First-principles data

formula & symmetry & case & theory & volume per atom [Å^3/atom] \\
\hline
AlGa2P3 & P3m1 & under uniaxial strain of +2.4% in the [1-100] direction & GFN1-xTB (tight binding) & 22.4 \\